Calculated properties

1. Sc2Zr3Fe2 (space group C2/m): r2SCAN rms displacement at 298 K (Sc, a) 0.093 Å, rms displacement at 298 K (Sc, b) 0.090 Å, rms displacement at 298 K (Sc, c) 0.097 Å, rms displacement at 298 K (Zr, a) 0.087 Å, rms displacement at 298 K (Zr, b) 0.083 Å, rms displacement at 298 K (Zr, c) 0.088 Å
2. Cs2PdAs2 (space group Cmcm): r2SCAN+rVV10 rms displacement at 298 K (As, a) 0.139 Å, rms displacement at 298 K (As, b) 0.156 Å, rms displacement at 298 K (As, c) 0.136 Å
3. NiSr2N2 (space group I4/mmm): r2SCAN rms displacement at 298 K (Sr, c) 0.083 Å, rms displacement at 298 K (Sr, perpendicular to c) 0.083 Å, rms displacement at 298 K (Ni, c) 0.076 Å, rms displacement at 298 K (Ni, perpendicular to c) 0.084 Å, rms displacement at 298 K (N, c) 0.082 Å, rms displacement at 298 K (N, perpendicular to c) 0.097 Å
4. AlMnAg2Se4 (space group I-4): r2SCAN+rVV10 rms displacement at 298 K (Se, c) 0.149 Å, rms displacement at 298 K (Se, perpendicular to c) 0.141 Å
5. TmBi2O4Cl (space group P4/mmm): r2SCAN rms displacement at 298 K (Cl, c) 0.136 Å, rms displacement at 298 K (Cl, perpendicular to c) 0.124 Å
6. SrMo3O14P2 (space group P2_1/m): r2SCAN+U rms displacement at 298 K (P, a) 0.079 Å, rms displacement at 298 K (P, b) 0.075 Å, rms displacement at 298 K (P, c) 0.069 Å, rms displacement at 298 K (O, a) 0.107 Å, rms displacement at 298 K (O, b) 0.120 Å, rms displacement at 298 K (O, c) 0.102 Å
7. WHgO4 (space group C2/c): r2SCAN rms displacement at 298 K (Hg, a) 0.081 Å, rms displacement at 298 K (Hg, b) 0.113 Å, rms displacement at 298 K (Hg, c) 0.098 Å, rms displacement at 298 K (W, a) 0.077 Å, rms displacement at 298 K (W, b) 0.080 Å, rms displacement at 298 K (W, c) 0.072 Å
8. NbBa3As3O (space group Pnma): r2SCAN+rVV10 rms displacement at 298 K (Ba, a) 0.108 Å, rms displacement at 298 K (Ba, b) 0.113 Å, rms displacement at 298 K (Ba, c) 0.113 Å, rms displacement at 298 K (Nb, a) 0.085 Å, rms displacement at 298 K (Nb, b) 0.096 Å, rms displacement at 298 K (Nb, c) 0.091 Å